Simulation summary

- D03 Fe3Ge, -2.4% uniaxial strain along [111]: PBEsol+DMFT largest lasting moment of a d shell in the paramagnet 2.397 μB, largest instantaneous moment of a d shell 2.642 μB
- Ag2Br4Cl2Hf [C2/m]: PBEsol volume 27.9 Å³/atom
- Mg2Cd3S4Se [Imm2], +1.5% biaxial strain in the (001) plane: mBJ calculated smallest direct gap 2.979 eV
- La3P2Te [Immm]: PBEsol (remark: doubtful: it relaxed to a cell whose proportions differ from the given one's by over 8%) density of states within about 0.4 eV of the Fermi level 0.350 states/eV per atom
- Ta4Ge3Sn [R3m]: HSE12 calculated band gap 0.00 eV
- RuIr3 [Cmmm]: r2SCAN volume 14.0 Å³/atom
- AlAsO4 [Cmcm]: PBEsol bulk modulus 110 GPa; vs observed: AlAsO4 (trigonal, P3121): bulk modulus = 36 GPa
- ClIO2Tl2 [Pmm2]: r2SCAN+D3(BJ) lattice constant a 3.838 Å, lattice constant b 4.163 Å, lattice constant c 8.859 Å, density 7.075 g/cm³, mean distance to the nearest neighbour 2.401 Å, shortest distance from O to its first shell of neighbours 2.204 Å
- Ag2Ga2GeO6 [C2/m], at 3 GPa: LDA volume 12.1 Å³/atom
- purple plague (Al2Au), +1.2% biaxial strain in the (001) plane: HSE06 lowest optical phonon at the zone centre (negative if imaginary) 222.0 cm⁻¹
- LaCdSi2 [P-3m1]: r2SCAN volume 23.3 Å³/atom
- BMgRh3 [Amm2]: TM energy of formation -0.33 eV/atom